| Compound | Space group | Case | Method | net magnetic moment of the simulation cell (spin only) [μB] | Largest on-site spin moment [μB] |
|---|---|---|---|---|---|
| K2SO3 | P-3m1 | Ba substituting for K (site 3 of 3), 1 in 12 | HSE06 | 1 | 0.159 |